Computed values

Na₂TlAs (No. 11), substitutional Pb impurity at the Na site (next to 4 As, 5 Na and 3 Tl), 1 in 24 by r2SCAN+rVV10 => substitution energy E_sub 1.28 eV
CuZn₂GaTe₄ (No. 121), substitutional Se impurity at the Te site, 1 in 20 by LDA (remark: doubtful: it includes the strain energy of another functional's geometry) => substitution energy E_sub -0.46 eV
Rb₂LiAlF₆ (No. 164), substitutional Si impurity at the Al site, 1 in 6 by HSE06 (remark: doubtful: it includes the strain energy of another functional's geometry) => substitution energy E_sub 5.50 eV
TiS2 (I41/amd), Mn substituting for Ti, 1 in 8 by SevenNet-0 (machine-learned potential) => substitution energy E_sub 2.61 eV